With r²SCAN + Boltzmann transport with electron-phonon scattering, we obtain for CsCl-type LuAu (remark: this method missed its lab check on Hall coefficients for a constant mean free path) an ordinary RH (295 K, B → 0) of 0.876 ×10⁻¹⁰ m³/C and a μ_Hall (T = 295 K, e-ph scattering only) of 5.0 cm²/Vs.
With HSE06-D3(BJ)//r²SCAN+rVV10, we obtain for an inhibitor layer of ethanol (bound by EtOH + OH* → C2H5O* + H2O) on hydroxylated (1̄11) surface of monoclinic ZrO₂, with 4.5 bridging OH groups per nm² (1.33 nm² cell) (remark: r2SCAN+rVV10 missed its lab check on layers' densities and losses) a differential adsorption reaction energy per molecule, 0 → 0.8 molecules/nm² (negative = exothermic) of -0.24 eV, a differential adsorption reaction energy per molecule, 0.8 → 1.5 molecules/nm² (negative = exothermic) of -0.26 eV, a differential adsorption reaction energy per molecule, 1.5 → 2.3 molecules/nm² (negative = exothermic) of -0.27 eV, a differential adsorption reaction energy per molecule, 2.3 → 3 molecules/nm² (negative = exothermic) of -0.27 eV, a differential adsorption reaction energy per molecule, 3 → 3.8 molecules/nm² (negative = exothermic) of -0.25 eV and a differential adsorption reaction energy per molecule, 3.8 → 4.5 molecules/nm² (negative = exothermic) of -0.20 eV.
Calculations on the bond scission of adsorbed SiFN(CH₃)₂ that gives N(CH₃)₂* and SiF* on the Si-terminated (111) surface of NiSi₂ with harmonic transition-state theory on r²SCAN+rVV10//rev-vdW-DF2 (remark: the same calculation in rev-vdW-DF2 missed its lab check on barriers) yield a log10(kf/s⁻¹) at 200 °C of 7.3, a log10(kf/s⁻¹) at 300 °C of 8.5, a log10(kf/s⁻¹) at 400 °C of 9.3 and a log10(k_rev/s⁻¹) at 300 °C, per site at unit coverages of 10.6.
Calculations on the N + Re system (two neutral atoms in free space) (lowest electronic state found, relative to the separate atoms) with scalar-relativistic Hartree-Fock (remark: not checked against measurements; lacks spin-orbit coupling, which matters here) yield an interatomic potential energy U(r) at r = 0.8 Å of 139.0 eV, an interatomic potential energy U(r) at r = 0.9 Å of 78.69 eV, an interatomic potential energy U(r) at r = 1 Å of 44.51 eV, an interatomic potential energy U(r) at r = 1.1 Å of 24.78 eV, an interatomic potential energy U(r) at r = 1.2 Å of 13.29 eV and an interatomic potential energy U(r) at r = 1.3 Å of 6.536 eV.
With RPBE//rev-vdW-DF2, we obtain for loss of one F atom from adsorbed Al(CH₃)F to the surface, forming Al(CH₃)* and F*, on Al-terminated Al₃Ta(110) (remark: the top lies below the separated reactants or products) an activation energy from the adsorbed reactant of 0.55 eV.
Calculations on the etch step *HfF + HF(g) → *HfF-F + H (on 1 O) (HF splitting its H-F bond; once the site has reacted with 1 HF) on bare a-HfO₂ (1.19 nm² cell) with transition-state theory on r²SCAN+rVV10 (remark: not checked against measurements; one patch of a glass that a learned potential made) yield a log10 r (r in s⁻¹ per free site) from the gas phase at 1 Torr, 600 °C of 4.2, a log10 of the first-order rate constant in s⁻¹ for reaction of the adsorbed reactant at 25 °C of 7.5, a log10 of the first-order rate constant in s⁻¹ for reaction of the adsorbed reactant at 250 °C of 9.4 and a log10 of the first-order rate constant in s⁻¹ for reaction of the adsorbed reactant at 600 °C of 10.4.
Calculations on the third transition state in the aqueous cleavage of the Ge-O bond of Ge(OH)3-OGeH3 (a cluster model of GeO2) by water (3 further explicit waters, in pure water, associative path; at this point: H transfer) with B3LYP-D4/C-PCM yield a germanium–oxygen separation along the bond to the leaving group of 1.875 Å and a magnitude of the imaginary frequency ν‡ of 584 cm⁻¹.
Calculations on the cleavage of the Si–Si bond in the Si cluster model Si(SiH₃)(OH)F-SiH₃ by aqueous OH⁻ (3 further explicit waters, etchant at 1 mol/L, associative path) with r²SCAN-D4/SMD//B3LYP-D4 (remark: this method missed its lab check) yield a relative Gibbs energy of the post-reaction complex (25 °C, separated reactants as zero) of -133.9 kJ/mol.
Calculations on the reaction O-H* + SiMe3(NEt2) → O-SiMe3* + HNEt2 (first ligand exchange) on OH-terminated α-Al₂O₃(0001) with a bridging-OH coverage of 15.3 per nm² (1.37 nm² cell) with r²SCAN+rVV10 (remark: not checked against measurements) yield a binding energy before reaction (negative if bound) of -0.80 eV, an E_rxn (separated products vs. separated reactants) of -0.57 eV, a reaction energy for the lowest-energy site found, between separated reactants and separated products of -0.66 eV, a reaction energy ΔE, separated reactants → adsorbed products (before desorption) of -1.04 eV and an energy required to desorb the gaseous product of 0.47 eV.
Calculations on a freestanding 0.63 nm (110) film of RhAl (Pm3̄m) (3 atomic layers, with 8 F atoms/nm² adsorbed in an ordered layer on the top face, 300 K, current along [001]) with r2SCAN (remark: not checked against measurements) yield a ballistic Landauer conductance per width of 5.17 G₀/nm, a Sharvin conductance per unit area of 0.634 ×10¹⁵ S/m², an area-normalized ballistic conductance relative to bulk of 1.35, a CRTA conductivity divided by the bulk value at identical τ of 1.12 and a fraction of the adsorbate-free film's ballistic conductance along the same lattice direction of 0.763.
With HSE06-D3(BJ)//r²SCAN+rVV10, we obtain for the reaction O-[C3H9Si]* + CoCp2 → O-Co(C5H5)* + [C3H9Si]C5H5 (CoCp2 = bis(cyclopentadienyl)cobalt) at a full inhibitor layer of (dimethylamino)trimethylsilane (bound by SiMe3(NMe2) + H* → SiC3H9* + C2H7N; 2.8 per nm²), less one molecule per cell, on amorphous SiO₂ with 4.1×10¹⁴ OH/cm² (1.45 nm² cell) (remark: not checked against measurements; a structure isn't fully relaxed; from a constrained structure, not a true saddle; one patch of a glass that a learned potential made; the slab has a lower form) an energy of the transition state with respect to the separated reactants of 2.82 eV and an activation barrier from the adsorbed state of 3.59 eV.
With r2SCAN, we obtain for α-LuAlB₄ (r2SCAN structure, axes c < a < b) a (ρ₀λ)_a, constant mean free path of 32.5 ×10⁻¹⁶ Ω m², a resistivity–mean free path product for transport along b, constant-λ approximation of 32.9 ×10⁻¹⁶ Ω m², a ρ₀λ product along c (constant mean free path approximation) of 13.6 ×10⁻¹⁶ Ω m² and a resistivity × mean free path (constant MFP, based on direction-averaged conductivity) of 22.2 ×10⁻¹⁶ Ω m².
With scalar-relativistic PBE0, we obtain for an isolated pair of neutral N and V atoms (lowest electronic state found, classical scattering by the repulsive part of the potential, by centre-of-mass energy) (remark: not checked against measurements) a momentum-transport cross section for collisions at 100 eV of 1.89 Å², a momentum-transport cross section for collisions at 300 eV of 1.14 Å², a momentum-transport cross section for collisions at 1000 eV of 0.531 Å² and a momentum-transport cross section for collisions at 3000 eV of 0.215 Å².
Calculations on the P-4m2 phase of Si₃Ge with antimony substituted for 2.08% of its germanium atoms (2.5×10²⁰ dopants per cm³) (ordered alloy, periodic array of neutral dopants, at the undoped r2SCAN lattice, no spin-orbit coupling) with LAK on r²SCAN geometries (remark: not checked against measurements) yield a VBM shift upon doping, with host-core alignment of -0.013 eV, a remaining spectral weight at the top of the valence band of 99 %, an antimony character of the valence band edge of 0.7 %, a CBM shift upon doping, with host-core alignment of -0.051 eV, a band-unfolding weight of the CBM state of 98 % and a Sb share of the CB edge of 3.0 %.
Calculations on the aqueous [Ti(C₆H₁₁NO₄)(OH)₂] complex (distorted octahedral, singlet, ligand bound by 1 alcohol O, 1 alcohol OH, 1 amine N and 1 carboxyl O, protonated at coordinated alcohol O; ligand, in any protonation state: bicinate) with ωB97M-V/SMD//B3LYP-D4 with no outer waters yield an intrinsic atomic orbital partial charge on titanium of 1.44 e, an intrinsic atomic orbital charge on the bicinate ligand of -0.65 e, an average net charge per OH⁻ ligand from IAO population analysis of -0.39 e and an IAO charge on the most positive H of 0.425 e.
Calculations on CH₃C(CH₃)C(CH₃)CH₃ adsorption on Ru/Si-terminated CsCl-type RuSi(110) with detailed balance with unit sticking on r²SCAN+rVV10//rev-vdW-DF2 (remark: the same calculation in rev-vdW-DF2 missed its lab check on binding energies) yield a log10 of the thermal desorption rate constant k_des in s⁻¹ at 200 °C of 10.0, a log10 of the thermal desorption rate constant k_des in s⁻¹ at 300 °C of 11.6 and a log10 of the thermal desorption rate constant k_des in s⁻¹ at 400 °C of 12.6.
With HSE06 on r²SCAN geometries, we obtain for an In atom (bonded to 5 O; 2.72 Å from the defect) at interstitial H (charge +1; as a hydroxyl; nearest metals Ga at 2.4 Å, In at 2.7 Å, In at 2.7 Å, Ga at 2.9 Å and Ga at 3.1 Å) in amorphous In-Ga-Zn oxide (In:Ga:Zn = 4:1:1) (remark: such values missed their lab check, which had only other elements; a learned potential made the glass) a ¹¹⁵In quadrupolar coupling constant C_Q of -139 MHz.
With DD-PBE0, we obtain for O-site F in amorphous In-Ga mixed oxide ([In]:[Ga] = 1:5) (mean over sites, Fermi level at the conduction band minimum, against ½F2 and ½O2) (remark: a learned potential made the glass; not checked against measurements; some of its traps are shallow in r2SCAN, and may ionise in a larger cell) an energy of formation for charge state -1 of 0.22 eV.
Calculations on the reaction MoCl5 → MoCl4* + Cl* at a full inhibitor layer of acetic acid (bound by AcOH + OH* → C2H3O2* + H2O; 3.9 per nm²), less one molecule per cell, on amorphous Ta2O5 with 4.7 OH per nm² (1.27 nm² cell) with HSE06-D3(BJ)//r²SCAN+rVV10 (remark: not checked against measurements; one patch of a glass that a learned potential made; the slab has a lower form) yield an energy of the transition state with respect to the separated reactants of -0.95 eV and an activation barrier from the adsorbed state of 0.86 eV.
Calculations on ZrO₂ (Pca2₁) doped with Ce at 6.25% of the cation sublattice ((001) film at -3% biaxial strain, one quasi-random Zr30Ce2O64 cell, uniform polarization reversal with oxygen crossing the cation planes, through Pbcm) with r²SCAN+rVV10 (remark: not checked against measurements) yield an activation barrier for ferroelectric switching of 92.4 meV per formula unit, an energy difference between the reversed and initial states at fixed dopant positions of -0.1 meV per formula unit and a Ps = ΔP/2 along the c axis of 66.0 μC/cm².
With RPBE//rev-vdW-DF2, we obtain for Cu(111) with adsorbed P(CH₃)₃ (remark: the same calculation in rev-vdW-DF2 missed its lab check on binding energies) a ΔG of adsorption at 200 °C and a pressure of 10 Pa, harmonic adsorbate model of 0.77 eV, a ΔG of adsorption at 300 °C and a pressure of 10 Pa, harmonic adsorbate model of 1.01 eV and a ΔG of adsorption at 400 °C and a pressure of 10 Pa, harmonic adsorbate model of 1.26 eV.
With PBEsol + Boltzmann transport with a constant relaxation time, we obtain for Pt₃Ga (I4/mcm) (r2SCAN structure) (remark: the same calculation in r2SCAN missed its lab check on Hall coefficients for a constant mean free path; the lattice has imaginary phonons at 295 K in one or more functionals; the mean Hall coefficient's sign depends on the scattering that is assumed) an ordinary low-field Hall coefficient RH for B ∥ a at 295 K (negative for electrons) of -0.188 ×10⁻¹⁰ m³/C, a low-field ordinary Hall coefficient RH at 295 K for B ∥ c of 1.17 ×10⁻¹⁰ m³/C and an ordinary ⟨RH⟩ (295 K, B → 0, orientation average) of 0.263 ×10⁻¹⁰ m³/C.
With harmonic transition-state theory on r²SCAN+rVV10//rev-vdW-DF2, we obtain for the reaction Ru(PhEt)(chd)* → Ru(cyclo[C(CHCH3)CHCHCHCHCH])(chd)* + H* on Ru(0001) (PhEt: ethylbenzene, chd: 1,3-cyclohexadiene) (remark: the same calculation in rev-vdW-DF2 missed its lab check on barriers) a log10(kf/s⁻¹) at 200 °C of 11.3, a log10(kf/s⁻¹) at 300 °C of 11.7, a log10(kf/s⁻¹) at 400 °C of 11.9, a log10(k_rev/s⁻¹) at 300 °C, per site at unit coverages of -14.8 and a log10 of the reaction probability per incident gas molecule at 300 °C of 0.0.
With HSE06 on r²SCAN+rVV10 geometries, we obtain for polar orthorhombic (Pca21) HfO2 with Sc on 3.12% of the cation sites and F on 1.56% of the anion sites (stress-free, one quasi-random Hf31ScO63F cell, uniform polarization reversal through the tetragonal structure) (remark: not checked against measurements) an activation barrier for ferroelectric switching of 81.1 meV per formula unit.
With r²SCAN-D4//ωB97X-D3(BJ), we obtain for the post-reaction complex for the gas-phase ligand metathesis TaI₅ + Al(CH₃)₃ → Ta(CH₃)I₄ + Al(CH₃)₂I (singlet) (remark: not checked against measurements) an enthalpy relative to the separated reactants at 298 K of -82.4 kJ/mol.
Calculations on an O atom (bonded to 1 In, 2 Ga and 1 Zn at 1.87 to 2.22 Å) in amorphous In-Ga-Zn oxide (In:Ga:Zn = 1:1:2) (defect-free, quenched sample 3) with r²SCAN with semicore states (remark: such values missed their lab check; a learned potential made the glass; the sign means little, as η is near 1) yield a C_Q (e²qQ/h) of ¹⁷O of -2.26 MHz.
With r²SCAN ΔSCF on r²SCAN+rVV10 geometries, we obtain for a surface F atom (bonded to Al; level with the adsorbate-free surface's top heavy atom; one of 5 alike) beside reacted AlCl3 (split into AlCl2 (on Al and F) and Cl (on Al)) on AlN(0001), with three F for every four top Al atoms (coverage 1.00 per nm²) (remark: its lab check passed, but had no case like this; the slab has an unscreened polarization field; the slab's own field lowers the top's lines by roughly 0.55 eV against the substrate's; other products may be lower) a F 1s binding energy (referenced to the vacuum level of the adsorbate-free surface, calibrated to one measured line) of 690.05 eV.
With transition-state theory on r²SCAN+rVV10, we obtain for the reaction HfCpCl3 → Hf(C5H5)Cl2* + Cl* (HfCpCl3 = trichloro(cyclopentadienyl)hafnium) on TiN(100) (clean surface) (1.16 nm² cell, gas at 10 Pa) (remark: this method missed its lab check on sticking probabilities) an Arrhenius parameter Ea for the rate constant from the adsorbed state at 250 °C of 0.51 eV, a log₁₀ of the Arrhenius prefactor for the surface reaction starting from the adsorbed state, in s⁻¹, at 250 °C of 12.9, a log10[k(250 °C)/s⁻¹] for the adsorbed precursor state reacting of 8.0, a log10 kr (reverse reaction, kr in s⁻¹) at 250 °C of 8.5 and a lg(rf / s⁻¹) per site, reverse reaction excluded, T = 250 °C of 4.1.
With scalar-relativistic r²SCAN, we obtain for the Zn + Se system (two neutral atoms in free space) (lowest electronic state found, the interaction energy over the bare nuclei's repulsion) (remark: not checked against measurements) a screening function of the repulsive pair potential at 0.25 Å of 0.177, a screening function of the repulsive pair potential at 0.3 Å of 0.140, a screening function of the repulsive pair potential at 0.35 Å of 0.107, a screening function of the repulsive pair potential at 0.4 Å of 0.0843, a screening function of the repulsive pair potential at 0.45 Å of 0.0680 and a screening function of the repulsive pair potential at 0.5 Å of 0.0551.
Calculations on calcium- and titanium-codoped wurtzite AlN, with 16.7% and 16.7% of cation sites occupied, respectively ((0001) film at +1% biaxial strain, one quasi-random Al32Ca8Ti8N48 cell, single domain) with r2SCAN (remark: the same calculation in r2SCAN+rVV10 missed its lab check) yield a d33,f along the film normal of 7.07 pm/V.
With B2GP-PLYP-D3(BJ)//ωB97X-D3(BJ), we obtain for the gas-phase ion-pair formation e⁻ + GeHMeCl2 → GeMeCl2⁺ + H⁻ + e⁻ (remark: not checked against measurements) a reaction threshold energy from thermochemistry at 0 K of 10.47 eV.
With rev-vdW-DF2, we obtain for CoCp2 adsorbed on Al/Co-terminated CoAl(110) (remark: the program warned about an electronic state) a ΔZPVE on adsorption of -0.02 eV, a q_Bader(ads) of 0.03 e, a work function change upon adsorption at one adsorbate per 1.6 nm² of -1.42 eV and a wavenumber of the stiffest harmonic adsorbate mode of 3152 cm⁻¹.